Relaxed structures from a DFT study of Ru(Me-amd)2(CO)2 adsorbed on Ru(0001) precovered with 5.7 CO per nm²

They can include metastable forms and reference structures, such as a clean host or a free molecule. Learned potentials proposed many of the starting structures, and made any amorphous part.

A slab (C19H18N4O11Ru101), relaxed in rev-vdW-DF2 with the first 50 atoms held:
153
Lattice="13.5531 0 0 -6.7765 11.7373 0 0 0 27.5" pbc="T T F"
Ru 0 1.565 6
Ru 2.711 1.565 6
Ru 5.421 1.565 6
Ru 8.132 1.565 6
Ru 10.842 1.565 6
Ru -1.355 3.912 6
Ru 1.355 3.912 6
Ru 4.066 3.912 6
Ru 6.777 3.912 6
Ru 9.487 3.912 6
Ru -2.711 6.26 6
Ru 0 6.26 6
Ru 2.711 6.26 6
Ru 5.421 6.26 6
Ru 8.132 6.26 6
Ru -4.066 8.607 6
Ru -1.355 8.607 6
Ru 1.355 8.607 6
Ru 4.066 8.607 6
Ru 6.776 8.607 6
Ru -5.421 10.955 6
Ru -2.711 10.955 6
Ru 0 10.955 6
Ru 2.711 10.955 6
Ru 5.421 10.955 6
Ru 1.355 0.782 8.138
Ru 4.066 0.782 8.138
Ru 6.777 0.782 8.138
Ru 9.487 0.782 8.138
Ru 12.198 0.782 8.138
Ru 0 3.13 8.138
Ru 2.711 3.13 8.138
Ru 5.421 3.13 8.138
Ru 8.132 3.13 8.138
Ru 10.843 3.13 8.138
Ru -1.355 5.477 8.138
Ru 1.355 5.477 8.138
Ru 4.066 5.477 8.138
Ru 6.777 5.477 8.138
Ru 9.487 5.477 8.138
Ru -2.711 7.825 8.138
Ru 0 7.825 8.138
Ru 2.711 7.825 8.138
Ru 5.421 7.825 8.138
Ru 8.132 7.825 8.138
Ru -4.066 10.172 8.138
Ru -1.355 10.172 8.138
Ru 1.355 10.172 8.138
Ru 4.066 10.172 8.138
Ru 6.777 10.172 8.138
Ru 10.843 1.573 10.247
Ru -4.039 8.614 10.247
Ru -1.337 8.598 10.249
Ru 1.358 8.599 10.245
Ru 0.006 10.966 10.242
Ru 2.728 10.95 10.244
Ru 0.007 1.574 10.256
Ru 2.716 1.573 10.253
Ru 5.425 1.556 10.297
Ru 8.128 1.557 10.257
Ru -1.363 3.915 10.264
Ru 1.35 3.905 10.255
Ru 4.064 3.911 10.262
Ru 6.786 3.901 10.265
Ru 9.496 3.924 10.281
Ru -2.724 6.264 10.288
Ru -0.006 6.261 10.268
Ru 2.712 6.261 10.265
Ru 5.448 6.27 10.276
Ru 8.13 6.25 10.251
Ru 4.083 8.606 10.309
Ru 6.78 8.588 10.271
Ru -5.425 10.957 10.263
Ru -2.711 10.961 10.255
Ru 5.412 10.955 10.274
Ru 8.149 3.149 12.307
Ru 10.834 3.154 12.32
Ru -1.381 5.501 12.322
Ru 4.045 5.464 12.322
Ru -2.702 7.827 12.313
Ru -0.023 7.827 12.324
Ru 2.718 7.843 12.32
Ru -4.035 10.172 12.297
Ru 4.067 10.152 12.335
Ru 6.768 10.19 12.33
Ru 1.397 0.762 12.425
Ru 4.066 0.772 12.382
Ru 6.793 0.775 12.382
Ru 12.184 0.788 12.415
Ru 2.722 3.14 12.407
Ru 5.442 3.119 12.383
Ru -0.035 3.156 12.438
Ru 6.78 5.427 12.388
Ru 1.325 5.518 12.428
Ru 9.464 5.51 12.43
Ru 8.194 7.841 12.369
Ru -1.373 10.138 12.436
Ru 1.385 10.138 12.44
Ru 9.468 0.811 12.451
Ru 5.42 7.836 12.497
C 5.46 1.54 13.784
C 5.388 6.177 13.869
C 7.185 8.67 13.919
C 1.273 6.126 14.216
C 1.744 0.52 14.268
C 12.1 0.528 14.285
C 9.128 1.013 14.289
C 2.767 3.326 14.294
C -0.34 3.359 14.288
C 1.54 9.827 14.294
C -1.589 10.013 14.302
O 4.373 5.69 14.437
N 9.047 5.635 14.536
O 7.104 9.792 14.46
H 8.365 3.641 14.716
Ru 7.135 6.822 14.729
O 5.419 1.459 14.981
H -1.874 5.841 15.037
H 10.104 3.86 15.083
C 9.101 4.309 15.192
O 1.247 6.429 15.342
H 4.428 8.872 15.264
O 1.935 0.38 15.404
O 12.066 0.38 15.434
O 8.939 1.141 15.431
O 2.796 3.423 15.446
O -0.52 3.481 15.431
H 6.257 3.713 15.374
C 9.706 6.573 15.39
O 1.629 9.645 15.439
O -1.716 9.927 15.455
C -2.418 6.421 15.796
N 8.846 7.431 15.816
H -1.924 7.395 15.913
N 5.868 7.626 16.151
C 5.006 8.784 16.206
H -4.68 9.48 16.222
H 8.855 4.389 16.264
N 6.5 5.556 16.329
H 5.586 9.707 16.325
C 6.197 4.136 16.388
H 5.179 3.937 16.749
C -4.473 8.526 16.73
H -2.343 5.878 16.753
C 5.645 6.473 16.784
H 6.917 3.587 17.014
H 4.287 8.696 17.032
H -3.444 8.532 17.111
H 3.606 6.062 17.274
H 8.373 8.434 17.567
C 4.565 6.235 17.79
H 4.793 5.357 18.405
H 4.444 7.103 18.45

A slab (C19H18N4O11Ru101), relaxed in rev-vdW-DF2 with the first 50 atoms held:
153
Lattice="13.5531 0 0 -6.7765 11.7373 0 0 0 27.5" pbc="T T F"
Ru 0 1.565 6
Ru 2.711 1.565 6
Ru 5.421 1.565 6
Ru 8.132 1.565 6
Ru 10.842 1.565 6
Ru -1.355 3.912 6
Ru 1.355 3.912 6
Ru 4.066 3.912 6
Ru 6.777 3.912 6
Ru 9.487 3.912 6
Ru -2.711 6.26 6
Ru 0 6.26 6
Ru 2.711 6.26 6
Ru 5.421 6.26 6
Ru 8.132 6.26 6
Ru -4.066 8.607 6
Ru -1.355 8.607 6
Ru 1.355 8.607 6
Ru 4.066 8.607 6
Ru 6.776 8.607 6
Ru -5.421 10.955 6
Ru -2.711 10.955 6
Ru 0 10.955 6
Ru 2.711 10.955 6
Ru 5.421 10.955 6
Ru 1.355 0.782 8.138
Ru 4.066 0.782 8.138
Ru 6.777 0.782 8.138
Ru 9.487 0.782 8.138
Ru 12.198 0.782 8.138
Ru 0 3.13 8.138
Ru 2.711 3.13 8.138
Ru 5.421 3.13 8.138
Ru 8.132 3.13 8.138
Ru 10.843 3.13 8.138
Ru -1.355 5.477 8.138
Ru 1.355 5.477 8.138
Ru 4.066 5.477 8.138
Ru 6.777 5.477 8.138
Ru 9.487 5.477 8.138
Ru -2.711 7.825 8.138
Ru 0 7.825 8.138
Ru 2.711 7.825 8.138
Ru 5.421 7.825 8.138
Ru 8.132 7.825 8.138
Ru -4.066 10.172 8.138
Ru -1.355 10.172 8.138
Ru 1.355 10.172 8.138
Ru 4.066 10.172 8.138
Ru 6.777 10.172 8.138
Ru 0.007 1.571 10.237
Ru 10.839 1.577 10.244
Ru -4.042 8.608 10.234
Ru -1.342 8.595 10.247
Ru 1.357 8.599 10.242
Ru 2.728 10.946 10.245
Ru 0.004 10.971 10.242
Ru 2.699 1.568 10.27
Ru 5.433 1.561 10.268
Ru 8.127 1.558 10.259
Ru -1.371 3.913 10.26
Ru 1.346 3.912 10.253
Ru 4.067 3.904 10.259
Ru 6.783 3.9 10.269
Ru 9.493 3.922 10.283
Ru -2.725 6.264 10.286
Ru -0.005 6.26 10.268
Ru 2.711 6.26 10.265
Ru 5.446 6.27 10.277
Ru 8.129 6.25 10.252
Ru 4.083 8.607 10.31
Ru 6.782 8.588 10.267
Ru -5.421 10.971 10.284
Ru -2.706 10.954 10.262
Ru 5.399 10.954 10.273
Ru 8.14 3.142 12.309
Ru 10.837 3.152 12.321
Ru -1.383 5.503 12.319
Ru 4.042 5.455 12.323
Ru -2.705 7.822 12.315
Ru -0.019 7.826 12.322
Ru 2.717 7.841 12.319
Ru -4.044 10.182 12.341
Ru 4.072 10.151 12.338
Ru 6.758 10.191 12.331
Ru 1.378 0.774 12.377
Ru 4.044 0.767 12.441
Ru 6.798 0.772 12.381
Ru 9.474 0.807 12.444
Ru 12.203 0.783 12.42
Ru 2.706 3.146 12.409
Ru 5.437 3.111 12.374
Ru -0.029 3.152 12.434
Ru 6.777 5.426 12.387
Ru 1.331 5.515 12.429
Ru 9.462 5.51 12.428
Ru 8.191 7.848 12.368
Ru -1.348 10.117 12.423
Ru 1.386 10.137 12.443
Ru 5.421 7.829 12.498
C 5.416 1.485 13.809
C 2.693 0.052 13.875
C 5.382 6.166 13.875
C 7.189 8.677 13.925
C 1.309 6.128 14.217
C 12.281 0.559 14.293
C 9.251 1.012 14.3
C 2.736 3.223 14.304
C -0.319 3.391 14.282
C 1.611 9.841 14.292
C -1.464 9.928 14.295
O 4.374 5.662 14.441
N 9.032 5.628 14.534
O 7.092 9.797 14.462
H 8.348 3.631 14.706
Ru 7.125 6.827 14.73
O 5.563 1.49 14.997
H -1.887 5.822 15.037
H 10.088 3.851 15.072
O -4.192 11.672 15.054
C 9.085 4.299 15.184
H 4.463 8.92 15.231
O 1.3 6.432 15.342
O 12.318 0.432 15.444
O 9.122 1.143 15.448
O -0.493 3.542 15.422
H 6.267 3.715 15.432
C 9.696 6.561 15.39
O 1.738 9.668 15.434
O -1.541 9.813 15.449
O 2.769 3.258 15.459
C -2.432 6.395 15.801
N 8.843 7.428 15.81
H -1.934 7.364 15.935
N 5.861 7.649 16.144
C 5.003 8.81 16.192
H -4.659 9.48 16.205
H 8.84 4.372 16.256
N 6.495 5.582 16.346
C 6.195 4.163 16.433
H 5.581 9.729 16.351
C -4.466 8.526 16.718
H 5.173 3.97 16.788
H -2.366 5.838 16.751
C 5.644 6.505 16.794
H 4.251 8.707 16.986
H 6.909 3.631 17.081
H -3.437 8.522 17.1
H 3.611 6.098 17.312
H 8.38 8.445 17.557
C 4.575 6.281 17.815
H 4.812 5.413 18.44
H 4.459 7.158 18.463

A slab (C19H18N4O11Ru101), relaxed in rev-vdW-DF2 with the first 50 atoms held:
153
Lattice="13.5531 0 0 -6.7765 11.7373 0 0 0 27.5" pbc="T T F"
Ru 0 1.565 6
Ru 2.711 1.565 6
Ru 5.421 1.565 6
Ru 8.132 1.565 6
Ru 10.842 1.565 6
Ru -1.355 3.912 6
Ru 1.355 3.912 6
Ru 4.066 3.912 6
Ru 6.777 3.912 6
Ru 9.487 3.912 6
Ru -2.711 6.26 6
Ru 0 6.26 6
Ru 2.711 6.26 6
Ru 5.421 6.26 6
Ru 8.132 6.26 6
Ru -4.066 8.607 6
Ru -1.355 8.607 6
Ru 1.355 8.607 6
Ru 4.066 8.607 6
Ru 6.776 8.607 6
Ru -5.421 10.955 6
Ru -2.711 10.955 6
Ru 0 10.955 6
Ru 2.711 10.955 6
Ru 5.421 10.955 6
Ru 1.355 0.782 8.138
Ru 4.066 0.782 8.138
Ru 6.777 0.782 8.138
Ru 9.487 0.782 8.138
Ru 12.198 0.782 8.138
Ru 0 3.13 8.138
Ru 2.711 3.13 8.138
Ru 5.421 3.13 8.138
Ru 8.132 3.13 8.138
Ru 10.843 3.13 8.138
Ru -1.355 5.477 8.138
Ru 1.355 5.477 8.138
Ru 4.066 5.477 8.138
Ru 6.777 5.477 8.138
Ru 9.487 5.477 8.138
Ru -2.711 7.825 8.138
Ru 0 7.825 8.138
Ru 2.711 7.825 8.138
Ru 5.421 7.825 8.138
Ru 8.132 7.825 8.138
Ru -4.066 10.172 8.138
Ru -1.355 10.172 8.138
Ru 1.355 10.172 8.138
Ru 4.066 10.172 8.138
Ru 6.777 10.172 8.138
Ru 0.003 1.582 10.24
Ru 5.414 1.565 10.242
Ru 8.135 6.253 10.249
Ru -4.04 8.604 10.226
Ru 1.342 8.605 10.239
Ru 2.725 10.944 10.248
Ru 2.708 1.556 10.28
Ru 8.134 1.561 10.255
Ru 10.836 1.573 10.251
Ru -1.357 3.909 10.271
Ru 1.342 3.912 10.252
Ru 4.067 3.919 10.261
Ru 6.785 3.894 10.262
Ru 9.486 3.922 10.291
Ru -2.725 6.258 10.283
Ru 0.002 6.278 10.265
Ru 2.712 6.253 10.262
Ru 5.433 6.278 10.279
Ru -1.345 8.597 10.265
Ru 4.093 8.611 10.3
Ru 6.775 8.581 10.278
Ru -5.43 10.961 10.277
Ru -2.704 10.965 10.259
Ru 0.012 10.967 10.253
Ru 5.397 10.958 10.269
Ru -0.019 3.133 12.325
Ru 5.428 3.12 12.303
Ru 8.115 3.141 12.316
Ru 10.874 3.163 12.323
Ru 4.031 5.444 12.326
Ru -1.378 5.478 12.32
Ru -2.708 7.823 12.318
Ru -0.026 7.813 12.329
Ru -4.036 10.172 12.34
Ru 4.075 10.173 12.341
Ru 6.749 10.196 12.326
Ru 1.381 0.775 12.374
Ru 4.06 0.772 12.371
Ru 6.741 0.825 12.45
Ru 9.517 0.809 12.433
Ru 12.231 0.816 12.439
Ru 2.724 3.111 12.433
Ru 6.785 5.423 12.378
Ru 1.296 5.464 12.431
Ru 9.465 5.511 12.429
Ru 2.699 7.829 12.42
Ru 8.191 7.843 12.368
Ru -1.36 10.131 12.432
Ru 1.368 10.165 12.405
Ru 5.434 7.828 12.519
C -4.187 11.71 13.834
C 5.426 6.073 13.878
C 7.124 8.665 13.902
C 0.831 5.244 14.247
C 12.703 0.892 14.27
C 6.399 1.015 14.294
C 9.67 1.082 14.286
C 2.882 3.022 14.314
C 2.632 7.648 14.297
C -1.581 9.793 14.268
C 1.398 10.257 14.296
O 4.442 5.513 14.428
O 7.049 9.788 14.448
N 9.009 5.619 14.536
H 8.334 3.612 14.669
Ru 7.126 6.815 14.731
O -4.107 11.647 15.02
H 10.069 3.847 15.058
H -1.948 5.66 15.139
C 9.061 4.281 15.167
O 12.944 0.923 15.406
O 6.216 1.102 15.439
O 9.734 1.251 15.435
H 6.162 3.719 15.385
O 0.588 5.124 15.38
C 9.679 6.533 15.406
O -1.694 9.613 15.413
O 2.984 2.971 15.466
O 2.584 7.535 15.451
H 4.729 9.245 15.5
O 1.414 10.303 15.453
C -2.466 6.321 15.847
N 8.84 7.423 15.807
H -1.916 7.269 15.912
H 8.803 4.336 16.237
N 5.889 7.628 16.17
H -4.639 9.47 16.218
N 6.508 5.553 16.337
C 6.169 4.14 16.404
C 5.238 8.895 16.412
C -4.463 8.51 16.726
H 5.963 9.672 16.698
H 5.167 3.97 16.821
H -2.441 5.843 16.841
C 5.7 6.495 16.838
H 6.905 3.569 16.99
H -3.437 8.49 17.115
H 4.479 8.79 17.199
H 3.71 6.102 17.509
H 8.376 8.429 17.56
C 4.709 6.284 17.937
H 4.991 5.42 18.55
H 4.643 7.165 18.587

A slab (C19H18N4O11Ru101), relaxed in rev-vdW-DF2 with the first 50 atoms held:
153
Lattice="13.5531 0 0 -6.7765 11.7373 0 0 0 27.5" pbc="T T F"
Ru 0 1.565 6
Ru 2.711 1.565 6
Ru 5.421 1.565 6
Ru 8.132 1.565 6
Ru 10.842 1.565 6
Ru -1.355 3.912 6
Ru 1.355 3.912 6
Ru 4.066 3.912 6
Ru 6.777 3.912 6
Ru 9.487 3.912 6
Ru -2.711 6.26 6
Ru 0 6.26 6
Ru 2.711 6.26 6
Ru 5.421 6.26 6
Ru 8.132 6.26 6
Ru -4.066 8.607 6
Ru -1.355 8.607 6
Ru 1.355 8.607 6
Ru 4.066 8.607 6
Ru 6.776 8.607 6
Ru -5.421 10.955 6
Ru -2.711 10.955 6
Ru 0 10.955 6
Ru 2.711 10.955 6
Ru 5.421 10.955 6
Ru 1.355 0.782 8.138
Ru 4.066 0.782 8.138
Ru 6.777 0.782 8.138
Ru 9.487 0.782 8.138
Ru 12.198 0.782 8.138
Ru 0 3.13 8.138
Ru 2.711 3.13 8.138
Ru 5.421 3.13 8.138
Ru 8.132 3.13 8.138
Ru 10.843 3.13 8.138
Ru -1.355 5.477 8.138
Ru 1.355 5.477 8.138
Ru 4.066 5.477 8.138
Ru 6.777 5.477 8.138
Ru 9.487 5.477 8.138
Ru -2.711 7.825 8.138
Ru 0 7.825 8.138
Ru 2.711 7.825 8.138
Ru 5.421 7.825 8.138
Ru 8.132 7.825 8.138
Ru -4.066 10.172 8.138
Ru -1.355 10.172 8.138
Ru 1.355 10.172 8.138
Ru 4.066 10.172 8.138
Ru 6.777 10.172 8.138
Ru -0.003 1.564 10.233
Ru 10.838 1.575 10.243
Ru -0.008 6.248 10.249
Ru -1.35 8.598 10.243
Ru 1.366 8.597 10.241
Ru 2.727 10.947 10.247
Ru -0.002 10.964 10.241
Ru 2.703 1.571 10.294
Ru 5.437 1.556 10.264
Ru 8.124 1.557 10.264
Ru -1.367 3.921 10.268
Ru 1.355 3.908 10.253
Ru 4.053 3.892 10.263
Ru 6.782 3.904 10.263
Ru 9.49 3.921 10.282
Ru -2.715 6.266 10.285
Ru 2.704 6.274 10.268
Ru 5.447 6.265 10.274
Ru 8.129 6.25 10.251
Ru -4.038 8.601 10.255
Ru 4.081 8.596 10.315
Ru 6.778 8.584 10.27
Ru -5.422 10.966 10.272
Ru -2.712 10.954 10.255
Ru 5.401 10.95 10.275
Ru 2.703 3.13 12.32
Ru 8.14 3.143 12.308
Ru 10.84 3.152 12.315
Ru 4.041 5.439 12.325
Ru -1.386 5.468 12.323
Ru -2.717 7.816 12.322
Ru 2.719 7.831 12.33
Ru 4.072 10.141 12.341
Ru -4.05 10.175 12.321
Ru 6.768 10.184 12.331
Ru 1.379 0.779 12.377
Ru 6.784 0.772 12.377
Ru 12.196 0.764 12.414
Ru -0.013 3.12 12.435
Ru 5.419 3.122 12.367
Ru 1.368 5.447 12.448
Ru 6.777 5.422 12.382
Ru 9.468 5.51 12.436
Ru 0 7.787 12.424
Ru 8.196 7.838 12.37
Ru -1.373 10.138 12.412
Ru 1.397 10.16 12.416
Ru 4.038 0.764 12.468
Ru 9.469 0.812 12.45
Ru 5.414 7.827 12.502
C 5.383 1.552 13.813
C 2.665 0.308 13.937
C 5.396 6.149 13.876
C 7.198 8.677 13.92
C 12.182 0.433 14.271
C 9.256 1.118 14.291
C -0.407 3.162 14.279
C 1.682 5.156 14.285
C 0.113 7.586 14.291
C -1.554 10.085 14.292
C 1.716 10.067 14.276
O 4.402 5.622 14.441
N 8.983 5.608 14.549
O 7.139 9.803 14.454
H 8.247 3.627 14.634
Ru 7.115 6.836 14.73
O 5.576 1.548 14.995
H 9.991 3.791 15.03
O 2.546 0.154 15.106
C 8.998 4.256 15.146
H -1.939 5.72 15.176
H 4.523 9.016 15.224
O 12.165 0.26 15.417
O 9.133 1.289 15.435
O -0.651 3.224 15.414
O 1.856 4.984 15.419
C 9.647 6.494 15.447
O 0.206 7.514 15.447
O -1.67 10.046 15.445
O 1.899 10.004 15.421
H 6.263 3.714 15.512
N 8.831 7.419 15.817
C -2.536 6.218 15.955
N 5.853 7.676 16.134
H 8.737 4.287 16.216
C 5.029 8.86 16.197
H -4.685 9.464 16.235
H -2.022 7.135 16.263
N 6.481 5.611 16.369
H 5.628 9.756 16.401
C 6.156 4.199 16.491
C -4.468 8.508 16.733
H 5.117 4.034 16.808
H -2.581 5.54 16.824
C 5.641 6.55 16.81
H 4.25 8.756 16.964
H -3.43 8.514 17.09
H 6.834 3.68 17.188
H 3.621 6.129 17.372
H 8.4 8.411 17.59
C 4.589 6.349 17.853
H 4.849 5.509 18.507
H 4.467 7.248 18.47

A slab (C19H18N4O11Ru101), relaxed in rev-vdW-DF2 with the first 50 atoms held:
153
Lattice="13.5531 0 0 -6.7765 11.7373 0 0 0 27.5" pbc="T T F"
Ru 0 1.565 6
Ru 2.711 1.565 6
Ru 5.421 1.565 6
Ru 8.132 1.565 6
Ru 10.842 1.565 6
Ru -1.355 3.912 6
Ru 1.355 3.912 6
Ru 4.066 3.912 6
Ru 6.777 3.912 6
Ru 9.487 3.912 6
Ru -2.711 6.26 6
Ru 0 6.26 6
Ru 2.711 6.26 6
Ru 5.421 6.26 6
Ru 8.132 6.26 6
Ru -4.066 8.607 6
Ru -1.355 8.607 6
Ru 1.355 8.607 6
Ru 4.066 8.607 6
Ru 6.776 8.607 6
Ru -5.421 10.955 6
Ru -2.711 10.955 6
Ru 0 10.955 6
Ru 2.711 10.955 6
Ru 5.421 10.955 6
Ru 1.355 0.782 8.138
Ru 4.066 0.782 8.138
Ru 6.777 0.782 8.138
Ru 9.487 0.782 8.138
Ru 12.198 0.782 8.138
Ru 0 3.13 8.138
Ru 2.711 3.13 8.138
Ru 5.421 3.13 8.138
Ru 8.132 3.13 8.138
Ru 10.843 3.13 8.138
Ru -1.355 5.477 8.138
Ru 1.355 5.477 8.138
Ru 4.066 5.477 8.138
Ru 6.777 5.477 8.138
Ru 9.487 5.477 8.138
Ru -2.711 7.825 8.138
Ru 0 7.825 8.138
Ru 2.711 7.825 8.138
Ru 5.421 7.825 8.138
Ru 8.132 7.825 8.138
Ru -4.066 10.172 8.138
Ru -1.355 10.172 8.138
Ru 1.355 10.172 8.138
Ru 4.066 10.172 8.138
Ru 6.777 10.172 8.138
Ru 4.056 3.917 10.247
Ru 2.708 6.264 10.245
Ru 5.415 1.539 10.258
Ru -0.003 1.555 10.282
Ru 2.713 1.567 10.283
Ru 8.117 1.573 10.263
Ru 10.849 1.566 10.265
Ru -1.363 3.92 10.271
Ru 1.36 3.905 10.264
Ru 6.784 3.924 10.264
Ru 9.48 3.896 10.257
Ru -2.709 6.273 10.261
Ru 0 6.251 10.26
Ru 5.42 6.253 10.292
Ru 8.12 6.259 10.252
Ru -4.048 8.611 10.256
Ru -1.368 8.603 10.269
Ru 1.338 8.616 10.25
Ru 4.071 8.603 10.274
Ru 6.77 8.601 10.272
Ru -5.421 10.944 10.274
Ru 2.707 10.941 10.26
Ru -2.727 10.958 10.28
Ru 0.014 10.956 10.264
Ru 5.408 10.96 10.277
Ru 1.344 0.785 12.329
Ru 4.035 0.79 12.348
Ru 6.783 0.775 12.316
Ru 12.203 0.794 12.323
Ru -0.002 3.102 12.331
Ru 2.71 3.109 12.321
Ru 8.141 3.129 12.322
Ru 10.867 3.112 12.322
Ru -1.36 5.442 12.326
Ru -2.735 7.828 12.335
Ru -4.077 10.181 12.332
Ru 1.348 10.179 12.324
Ru 4.079 10.173 12.322
Ru 5.432 3.103 12.415
Ru 4.052 5.462 12.382
Ru 6.791 5.466 12.395
Ru -0.036 7.805 12.419
Ru 8.154 7.839 12.421
Ru 2.705 7.862 12.421
Ru 5.413 7.861 12.397
Ru 6.756 10.192 12.368
Ru 9.479 0.77 12.462
Ru 1.363 5.416 12.455
Ru 9.512 5.434 12.457
Ru -1.37 10.191 12.459
C 5.391 6.231 13.776
C 6.037 3.058 14.203
C 9.269 0.738 14.33
C 1.537 4.971 14.281
C 9.665 5.048 14.3
C -0.352 7.526 14.268
C 8.127 7.748 14.303
C 2.775 8.164 14.289
C -1.26 10.492 14.317
H 6.766 10.409 14.385
H 3.776 0.886 14.603
O 5.379 6.25 14.974
H 12.387 1.395 15.065
H 2.213 1.559 15.109
O 6.409 3.063 15.307
H 5.244 10.747 15.308
O 1.623 4.716 15.414
O 9.761 4.817 15.434
O -0.525 7.363 15.403
O 2.814 8.34 15.434
O 9.122 0.714 15.484
C 3.242 1.398 15.48
O 8.063 7.66 15.457
C 6.273 10.383 15.457
O -1.17 10.68 15.461
H 3.732 2.379 15.602
H 6.268 9.316 15.712
C 12.385 1.485 16.165
H -1.064 2.548 16.413
N 7.015 11.141 16.373
H 11.402 1.144 16.523
N 3.236 0.603 16.642
C -0.073 0.663 16.763
O -3.163 8.581 16.867
C -3.848 9.469 17.137
H 6.041 1.256 17.209
H 4.97 2.647 17.408
Ru -4.852 10.981 17.623
C 4.029 0.745 17.718
N 0.732 1.003 17.753
C 5.209 1.653 17.809
H 0.18 3.043 17.946
H 1.877 2.652 18.317
C 0.84 2.285 18.392
N -3.209 11.686 18.675
H 5.549 1.773 18.843
C 7.764 9.973 18.89
H 0.599 2.199 19.465
O 7.222 9.369 19.715
C -2.612 11.392 19.949
H -2.269 10.343 19.978
H 5.026 0.302 20.165
H -3.355 11.518 20.753

A slab (C19H18N4O11Ru101), relaxed in rev-vdW-DF2 with the first 50 atoms held:
153
Lattice="13.5531 0 0 -6.7765 11.7373 0 0 0 27.5" pbc="T T F"
Ru 0 1.565 6
Ru 2.711 1.565 6
Ru 5.421 1.565 6
Ru 8.132 1.565 6
Ru 10.842 1.565 6
Ru -1.355 3.912 6
Ru 1.355 3.912 6
Ru 4.066 3.912 6
Ru 6.777 3.912 6
Ru 9.487 3.912 6
Ru -2.711 6.26 6
Ru 0 6.26 6
Ru 2.711 6.26 6
Ru 5.421 6.26 6
Ru 8.132 6.26 6
Ru -4.066 8.607 6
Ru -1.355 8.607 6
Ru 1.355 8.607 6
Ru 4.066 8.607 6
Ru 6.776 8.607 6
Ru -5.421 10.955 6
Ru -2.711 10.955 6
Ru 0 10.955 6
Ru 2.711 10.955 6
Ru 5.421 10.955 6
Ru 1.355 0.782 8.138
Ru 4.066 0.782 8.138
Ru 6.777 0.782 8.138
Ru 9.487 0.782 8.138
Ru 12.198 0.782 8.138
Ru 0 3.13 8.138
Ru 2.711 3.13 8.138
Ru 5.421 3.13 8.138
Ru 8.132 3.13 8.138
Ru 10.843 3.13 8.138
Ru -1.355 5.477 8.138
Ru 1.355 5.477 8.138
Ru 4.066 5.477 8.138
Ru 6.777 5.477 8.138
Ru 9.487 5.477 8.138
Ru -2.711 7.825 8.138
Ru 0 7.825 8.138
Ru 2.711 7.825 8.138
Ru 5.421 7.825 8.138
Ru 8.132 7.825 8.138
Ru -4.066 10.172 8.138
Ru -1.355 10.172 8.138
Ru 1.355 10.172 8.138
Ru 4.066 10.172 8.138
Ru 6.777 10.172 8.138
Ru 0.012 1.571 10.234
Ru 2.715 1.56 10.244
Ru -1.362 3.912 10.24
Ru 1.348 3.912 10.249
Ru 4.085 3.929 10.239
Ru -2.704 6.272 10.244
Ru -4.06 8.608 10.222
Ru 4.063 8.61 10.247
Ru 5.428 1.572 10.27
Ru 8.126 1.563 10.298
Ru 10.842 1.559 10.279
Ru 6.78 3.904 10.253
Ru 9.479 3.906 10.258
Ru -0.003 6.258 10.286
Ru 2.705 6.26 10.26
Ru 5.426 6.262 10.273
Ru 8.147 6.276 10.254
Ru -1.361 8.595 10.255
Ru 1.361 8.611 10.28
Ru 6.785 8.604 10.271
Ru -5.424 10.955 10.278
Ru -2.718 10.965 10.265
Ru 0.013 10.978 10.27
Ru 2.686 10.956 10.261
Ru 5.42 10.973 10.26
Ru 4.085 0.792 12.328
Ru 12.208 0.809 12.331
Ru 10.813 3.123 12.305
Ru 1.401 5.483 12.344
Ru 4.046 5.495 12.302
Ru 5.439 7.815 12.321
Ru -1.353 10.204 12.281
Ru 4.118 10.187 12.334
Ru 6.738 10.175 12.346
Ru 1.387 0.774 12.446
Ru 6.797 0.791 12.405
Ru 9.484 0.801 12.405
Ru 5.417 3.145 12.371
Ru 8.167 3.141 12.358
Ru 0.001 3.161 12.447
Ru 2.782 3.167 12.422
Ru 9.514 5.427 12.43
Ru 6.789 5.522 12.442
Ru -2.691 7.82 12.433
Ru 2.734 7.818 12.377
Ru 8.118 7.832 12.412
Ru 0.032 7.873 12.397
Ru 1.318 10.116 12.386
Ru -4.064 10.199 12.449
Ru -1.305 5.491 12.469
C 6.6 4.053 13.83
C 0.231 1.7 13.894
C -0.076 4.563 13.927
C 6.938 6.971 13.924
C -3.94 8.704 13.9
C -1.719 6.852 13.958
C -4.355 11.551 13.978
N 0.545 9.076 14.194
C 4.748 10.205 14.247
C 3.039 3.289 14.288
C 9.524 5.159 14.304
H -1.202 10.363 14.251
N 6.991 0.87 14.523
N 2.664 8.093 14.493
H 4.895 0.721 14.609
N 9.346 0.721 14.575
H 11.41 1.074 14.74
O 5.866 10.131 14.71
H 4.457 7.037 14.77
Ru 2.816 10.269 14.751
C -0.591 9.686 14.907
O 6.726 3.907 15.012
O 0.065 1.594 15.066
H 10.408 2.512 15.083
O 0.199 4.724 15.072
O -1.638 6.878 15.141
O 6.816 7.094 15.096
C 1.5 8.539 15.083
O -4.016 8.64 15.083
O -4.197 11.655 15.145
C 8.113 0.978 15.2
C 10.488 1.417 15.214
C 5.723 1.046 15.254
C 3.518 7.205 15.305
H -1.272 8.939 15.33
O 3.179 3.357 15.438
O 9.523 4.989 15.449
H 5.561 2.098 15.515
H 3.015 6.235 15.452
H -0.224 10.361 15.692
H 5.673 0.436 16.169
H 10.584 1.193 16.285
H 0.577 7.033 16.27
H 3.769 7.647 16.28
C 1.062 8.013 16.423
C 8.13 1.46 16.626
H 8.443 2.518 16.631
C 3.196 10.331 16.578
H 0.34 8.671 16.914
H 7.144 1.416 17.091
H 1.911 7.881 17.1
H 8.834 0.895 17.247
O 3.471 10.353 17.707
